Simulation summary

* Mg3BN3 (P63cm), (10-10) surface: r2SCAN surface energy 1.2 J m⁻²